Computed values

Formula & Symmetry & Functional & Remark & Energy of mixing from SnTe and SnSe in the Fm-3m structure [meV/atom] \\
\hline
Sn$_{2}$TeSe & P4/mmm & HSE03 & doubtful: it includes the strain energy of another functional's geometry & 20.12 \\